Calculated properties

formula, space group, functional, volume [Å³ per atom]
orthorhombic ordered MgPt2Al0.5Ga1.5, Fmm2, PBEsol, 16.6